{"compound": "intermetallic Sr3Ga4 (010) surface", "space_group": "Immm, no. 71", "system": "11.8 Å film", "method": "r²SCAN", "work function Φ [eV]": 3.27}
{"compound": "intermetallic ZrCoNiZn (110) surface", "space_group": "F-43m, no. 216", "system": "8.5 Å film", "method": "r²SCAN", "work function Φ [eV]": 4.02}
{"compound": "intermetallic HfTiMoCo (110) surface", "space_group": "F-43m, no. 216", "system": "6.6 Å film", "method": "DFT-LDA", "work function Φ [eV]": 4.18}
{"compound": "intermetallic Pd2AuZn (110) surface", "space_group": "Fm-3m, no. 225", "system": "8.8 Å film", "method": "GGA-PBEsol", "work function Φ [eV]": 5.10}
{"compound": "ZrMo2SiC4 (11-20) surface", "space_group": "P3m1, no. 156", "system": "8.5 Å film", "method": "HSE", "work function Φ [eV]": 3.92}
{"compound": "intermetallic Ba3MgAg2 (110) surface", "space_group": "P4/mmm, no. 123", "system": "11.4 Å film", "method": "r²SCAN", "work function Φ [eV]": 2.33}
{"compound": "intermetallic Mg5Au6Ga (001) surface", "space_group": "Immm, no. 71", "system": "20.8 Å film", "method": "r²SCAN", "work function Φ [eV]": 4.07}
{"compound": "Sr4IrPd", "space_group": "C2/c", "system": "(001) surface, 6.4 Å film", "method": "r²SCAN", "work function Φ [eV]": 2.49}
{"compound": "Ba2As (barium arsenide)", "space_group": "Fm-3m, no. 225", "system": "(110) face, 10.9 Å film", "method": "vdW-DF2", "work function Φ [eV]": 1.19}
{"compound": "Pd6Zn2B (palladium zinc boride)", "system": "(111) film, about 9 Å thick (on the ordered crystal's own axes), with Rh for the outermost Pd", "method": "HSE", "work function Φ [eV]": 4.74}
{"compound": "SrAuAs", "space_group": "I41md", "system": "(100) surface, 8.8 Å film", "method": "BEEF-vdW", "work function Φ [eV]": 3.44}
{"compound": "ScInAlN3", "space_group": "C2/c", "system": "(010) surface, 4.7 Å film", "method": "DFT-LDA", "work function Φ [eV]": 5.20}
{"compound": "HfPdSi (hafnium palladium silicide)", "space_group": "P21/m, no. 11", "system": "(010) face, 7.8 Å film", "method": "r²SCAN", "work function Φ [eV]": 4.42}
{"compound": "Hf6AlN", "space_group": "R-3", "system": "(11-20) surface, 4.1 Å film", "method": "r²SCAN", "work function Φ [eV]": 3.64}
{"compound": "TiCoNiZn", "space_group": "I-4m2", "system": "(100) surface, 7.7 Å film", "method": "r²SCAN", "work function Φ [eV]": 4.41}
{"compound": "Sc5In2Al", "space_group": "I4/mmm", "system": "(100) surface, 11.1 Å film", "method": "DFT-LDA", "work function Φ [eV]": 3.13}
{"compound": "V3SiC (001) surface", "space_group": "Pnma, no. 62", "system": "5.6 Å film", "method": "vdW-DF3-opt2", "work function Φ [eV]": 4.42}
{"compound": "intermetallic Co3Al (110) surface", "space_group": "Fm-3m, no. 225", "system": "5.9 Å film", "method": "HISS", "remark": "doubtful", "work function Φ [eV]": 4.42}
{"compound": "β-FeB", "space_group": "Pnma", "system": "(001) surface, 7.9 Å film", "method": "BLYP", "work function Φ [eV]": 4.43, "observed": "FeB (Pnma): work function 3.6 eV"}
{"compound": "CrB-type NbB (100) surface", "system": "8.2 Å film", "method": "r2SCAN+D3(BJ)-ATM", "work function Φ [eV]": 4.00, "observed": "NbB (Cmcm): work function 3.61 eV (298 K)"}
{"compound": "intermetallic RuCuZn2", "system": "(110) film, about 8 Å thick, with Ag for the outermost Cu", "method": "HSE", "remark": "doubtful", "work function Φ [eV]": 4.51}
{"compound": "intermetallic BaLa3 (110) surface", "space_group": "P4/mmm, no. 123", "system": "7.9 Å film", "method": "r²SCAN", "work function Φ [eV]": 2.53}
{"compound": "CaNi2Cu4", "space_group": "I4/mmm", "system": "(101) surface, 7.6 Å film", "method": "r²SCAN", "work function Φ [eV]": 4.56}
{"compound": "RuIn3", "system": "(100) film, about 10 Å thick", "method": "HSE", "remark": "doubtful: the cells may be in different spin or electronic states, so their differences needn't come from the stated change", "work function Φ [eV]": 3.98}